Simulation summary

Al2LiNO2 (space group Cmc2_1, orthorhombic) by r²SCAN+rVV10 => formation energy from the elements -2.54 eV atom⁻¹
Ca7Cl4Cu6O12Y (space group Amm2, orthorhombic) by r²SCAN+rVV10 => formation energy from the elements -2.29 eV atom⁻¹
FLa4O23W6 (space group P-1, triclinic) by HSE06 hybrid DFT => formation energy from the elements -2.68 eV atom⁻¹
Fe2Ni6P (space group Cmmm, orthorhombic) by DFT-LDA => formation energy from the elements -0.18 eV atom⁻¹